Computed values

crystal & case & method & remark & C 1s binding energy (referenced to the vacuum level of the adsorbate-free surface, calibrated to one measured line) [eV] \\
\hline
OH-terminated m-HfO2(-111) (terminal OH: 2.3 nm⁻², bridging OH: 2.3 nm⁻²) & C atom (in C2H6GaO; bonded to 3 H and C) of the adsorbed product of the step O-GaEt2* + H2O → O-GaEt(OH)* + C2H6 (earlier: GaEt3 binds at O-H and loses Et as C2H6), coverage 0.76 per nm² & HSE06 ΔSCF on r2SCAN+rVV10 geometries & its lab check passed, but had no case like this; the product may have lower forms & 290.18 \\